Calculated properties

At the r2SCAN+rVV10 level, BiIn2Se4 (P4/nnc) shows a heat of formation of -0.59 eV/atom.
According to r2SCAN+rVV10, Ag2O5Te2 (Ima2) has a heat of formation of -0.78 eV/atom.
According to r2SCAN, a random alloy of Ni0.75Pt0.25Si (Pnma) has a heat of formation of -0.52 eV/atom.
At the r2SCAN level, a disordered solid solution of Hf1.5Ti1.5Ni20B6 (Fm-3m) shows a heat of formation of -0.43 eV/atom.